SrBaF2 [R-3m]
functional: r2SCAN
atomic volume: 28 Å³ per atom

fluorite-type PtSn2 [Fm-3m], +1.5% biaxial strain in the (111) plane, other dimensions held
functional: LDA+SOC
DOS within ~0.2 eV of EF: 0.395 states/eV per atom
average Fermi velocity: 8.047 10⁵ m/s